* ordered Hf1.5Ti0.5InC (P3m1): r2SCAN (remark: metallic, and in good metals electrons carry most of the heat) electron thermal conductivity ke at 300 K (WF law) 58 W/m-K, ratio of bulk modulus to shear modulus 1.35, longitudinal sound velocity 5.16 km/s, shear sound velocity 3.15 km/s, Debye-averaged speed of sound 3.48 km/s, θ_Debye 403 K, minimum lattice thermal conductivity 0.96 W/m-K